{"formula": "tetragonal In3AuP2Te2", "sg": "P-4m2, tetragonal", "xc": "CAM-B3LYP", "calculated electronic band gap [eV]": 2.68}
{"formula": "monoclinic Zn4Mg3Te7", "sg": "Cm, monoclinic", "xc": "r2SCAN+SOC", "calculated electronic band gap [eV]": 1.91}
{"formula": "ScBi2SeS3Cl", "sg": "Cm", "case": "+0.75% biaxial strain in the (001) plane", "xc": "MS0", "calculated electronic band gap [eV]": 2.09}
{"formula": "C12Cl8N4O2", "sg": "C2/m", "xc": "PBEsol", "reciprocal of the direction-averaged inverse hole effective mass [m0]": 2.291}
{"formula": "orthorhombic CuInGeS3", "sg": "Ama2, orthorhombic", "case": "at the lattice parameters of InCuSnS3", "xc": "HSE06", "remark": "doubtful: the result may have an error that comes from the set-up or the analysis", "calculated electronic band gap [eV]": 1.52}
{"formula": "Na2H16SO12", "sg": "P-1", "case": "+0.75% biaxial strain in the (001) plane", "xc": "TASK", "calculated electronic band gap [eV]": 8.26}
{"formula": "triclinic C3H6N8", "sg": "P-1, triclinic", "case": "under an applied pressure of 4 GPa", "xc": "PBEsol+D3(BJ)", "calculated direct gap Eg,dir [eV]": 3.835}
{"formula": "monoclinic PbCu4SiS4Se2", "sg": "Cm, monoclinic", "case": "(001)-plane biaxial strain: -2.4%", "xc": "SevenNet-0 (machine-learned potential)", "average volume per atom [A^3/atom]": 20.3}
{"formula": "trigonal HfSn3S3Se5", "sg": "P3m1, trigonal", "case": "(0001)-plane biaxial strain: -2%", "xc": "r2SCANh", "calculated electronic band gap [eV]": 1.28}
{"formula": "tetragonal Al4Co5Si", "sg": "P4/mmm, tetragonal", "xc": "HISS", "remark": "doubtful", "spin polarization near the Fermi level [%]": -0.83}
{"formula": "tetragonal CuWBa2O6", "sg": "I4/mmm, tetragonal", "xc": "HSE06", "calculated electronic band gap [eV]": 2.99}
{"formula": "monoclinic ordered ZnSe0.2Te0.8", "sg": "Cm, monoclinic", "case": "+3% [001] uniaxial strain", "xc": "GW (G0W0@r2SCAN)", "calculated direct gap Eg,dir [eV]": 2.150}